DFT results

| Formula | Symmetry | Case | Theory | Remark | Result |
|---|---|---|---|---|---|
| NbCrMo | P3m1 | - | PBEsol | - | volume 14.7 Å³/atom |
| MnNiTe2 | No. 166 | - | PBEsol | - | volume 19.8 Å³/atom |
| RuCoAl | No. 63 | ε_biax = +3% in the (001) plane | PBEsol | doubtful | energy relative to the unstrained cell 25.39 meV/atom |
| In2PSb | No. 115 | - | PET-MAD-S 1.6 (machine-learned potential) | - | energy of formation -0.26 eV/atom |
| In3Ga2AlAs6 | No. 156 | - | HSE06 | - | theoretical band gap 0.54 eV |
| SrRuO3 (monostrontium ruthenate) | No. 140 | under uniaxial strain of +3.6% in the [100] direction, other dimensions fixed | MACE-MPA-0 (machine-learned potential) | - | energy relative to the unstrained cell 10.74 meV/atom; uniaxial stress, positive in tension 7.432 GPa |
| RuIr2NbO8 | Cmm2 | - | SevenNet-l3i5 (machine-learned potential) | - | energy of formation -1.28 eV/atom |
| Bi4Sb2Se9 | - | ultrathin sheet | PBE | - | theoretical smallest direct gap 0.816 eV |
| CoNi2Cu4 | No. 44 | under uniaxial strain of +2.25% in the [010] direction, other dimensions fixed | PBE | - | net moment 0.33 μB/atom |
| TlBi | No. 123 | - | SevenNet-l3i5 (machine-learned potential) | doubtful: it relaxed to a cell whose proportions differ from the given one's by over 8% | energy of formation -0.02 eV/atom |
| ZrPtS4 | No. 10 | - | PBE+rVV10L | - | theoretical smallest direct gap 0.804 eV |
| delta-titanium(III) nitride | - | under uniaxial strain of -2% in the [001] direction | GFN1-xTB (tight binding) | - | lowest optical phonon at the zone centre (negative if imaginary) 265.6 cm⁻¹ |
| TaSnSe4 | No. 164 | ε_biax = +1.5% in the (0001) plane | PBEsol | - | density of states within about 0.2 eV of the Fermi level 0.371 states/eV per atom |
| TiVGe2 | Pmmm | at 6 GPa | PET-OMat-S (machine-learned potential) | - | volume 14.7 Å³/atom |
| Ti4CN3 | No. 166 | - | PBE | - | lattice constant a 3.018 Å; lattice constant c 29.59 Å; density 5.240 g/cm³; mean distance to the nearest neighbour 2.127 Å; shortest distance from N to its first shell of neighbours 2.124 Å; longest distance from N to its first shell of neighbours 2.158 Å |
| B4 magnesium monoxide | - | - | MACE-MPA-0+D3(BJ) (machine-learned potential) | - | lowest optical phonon at the zone centre (negative if imaginary) 182.0 cm⁻¹ |